Calculated properties

[r2SCAN meta-GGA] CrFe7 (I4/mmm, #139): field gradient Vzz (Cr) = 1.35 ×10²¹ V/m², field gradient's asymmetry (Cr) = 0.00, quadrupole coupling size (Cr) = 4.91 MHz, highest NQR line (Cr) = 2.45 MHz
[r2SCAN shifted to the HSE06 gap] ZrZnPN (R-3m, #166): refractive index at 589 nm (across c) = 3.72, refractive index at 589 nm (along c) = 3.99
[r2SCAN meta-GGA] P3TeO9 (Cc, #9): magnetic moment = 0.1 μB per atom
[r2SCAN meta-GGA] ScCuAu4Al2 (R-3m, #166): unscreened plasma energy of free electrons = 5.84 eV, least unscreened plasma energy over polarisations = 5.47 eV, lowest plasmon = 11.92 eV, plasmonic quality −ε1/ε2 at 633 nm = 0.76, sunlight absorbed by an opaque piece = 29 %, daylight through a 10 nm film = 32 %
[r2SCAN meta-GGA] Y2CoRhZn (Imm2): magnetic moment = 0.0 μB per atom
[r2SCAN meta-GGA] Li2Mg2Si4O11 (P-1, #2): mean Bader charge (Li) = 0.91 e, mean Bader charge (Mg) = 1.77 e, mean Bader charge (Si) = 3.33 e, mean Bader charge (O) = -1.70 e
[r2SCAN meta-GGA] YZn2Sn (P4/mmm, #123): electrons per atom (filled shells, Sn 5p) = 3.3, band centre from the Fermi level (filled shells, Sn 5p) = -2.90 eV
[r2SCAN meta-GGA] Pu5Si3 (I4/mcm, #140): net spin moment (with spin-orbit coupling) = 28.14 μB per formula unit
[r2SCAN meta-GGA] Mn2RhPd9 (P4/mmm, #123): mean Bader charge (Mn) = 0.96 e, mean Bader charge (Rh) = 0.13 e, mean Bader charge (Pd) = -0.23 e
[r2SCAN meta-GGA] Ba4GaSi3 (Pmm2, #25): shear modulus = 19.7 GPa, Young's modulus = 48.9 GPa, Poisson ratio = 0.24, density = 4.47 g/cm³, hydrostatic bulk modulus = 30.7 GPa, universal anisotropy index = 1.2
[r2SCAN+rVV10] K2CdI2Br2 (Ama2, #40): hole mass (along c) = 3.4 m_e, hole mass (along a) = 7.8 m_e, hole mass (along b) = 10 m_e
[r2SCAN meta-GGA] RbAgSeO4 (P6_3, #173): theoretical least direct gap = 2.82 eV
[r2SCAN+rVV10] AgTe2 (Pa-3, #205): mean Bader basin volume (Ag) = 19.9 Å³, mean Bader basin volume (Te) = 32.2 Å³
[r2SCAN meta-GGA] Ba2MoO3F4 (Cc): electron mass (along c) = 0.92 m_e, electron mass (along b) = 25 m_e, electron mass (normal to the bc plane) = 26 m_e
[r2SCAN+rVV10] Tl2PbHgO2 (P2_1/m, #11): field gradient Vzz (Pb) = -23.4 ×10²¹ V/m², field gradient's asymmetry (Pb) = 0.03, field gradient Vzz (O) = 0.98 ×10²¹ V/m², field gradient's asymmetry (O) = 0.73, quadrupole coupling size (O) = 0.604 MHz, highest NQR line (O) = 0.167 MHz
[r2SCAN meta-GGA] Y3Pd2In2 (Cmmm, #65): bulk modulus = 74 GPa
[r2SCAN meta-GGA] Sc6As3SeS2 (C2/m, #12): bulk modulus = 93 GPa
[r2SCAN meta-GGA] RaIn2F8 (C2/m, #12): mean Bader charge (Ra) = 1.79 e, mean Bader charge (In) = 2.23 e, mean Bader charge (F) = -0.78 e
[r2SCAN meta-GGA] NbRuRhGe (I-4m2, #119): states at the Fermi level = 0.28 per eV per atom
[r2SCAN meta-GGA] TiFe3 (Cmcm, #63): electrons per atom (filled shells, Ti 3d) = 3.0, band centre from the Fermi level (filled shells, Ti 3d) = -2.08 eV, electrons per atom (filled shells, Fe 3d) = 6.8, band centre from the Fermi level (filled shells, Fe 3d) = -2.27 eV
[r2SCAN meta-GGA] Ag2AuZnGa (P2_1/m, #11): formation energy = -0.1 eV per atom
[r2SCAN+rVV10] TlLaI (R-3m, #166): hole mass (in the ab plane) = 0.56 m_e, hole mass (along c) = 4.0 m_e
[r2SCAN+rVV10] Rb2La2PaSe6 (C2/m, #12): energy above hull = 33 meV/atom, cohesive energy = 4.96 eV/atom, density = 4.88 g/cm³, formation energy with spin-orbit coupling = -1.947 eV/atom
[r2SCAN meta-GGA] Y2Rh4AlGe3 (P-4m2, #115) (remark: metallic, and in good metals electrons carry most of the heat): bulk over shear modulus = 4.42, longitudinal sound speed = 4.97 km/s, transverse sound speed = 2.07 km/s, mean sound speed = 2.35 km/s, Debye temperature = 269 K, minimum lattice thermal conductivity = 0.75 W/(m K)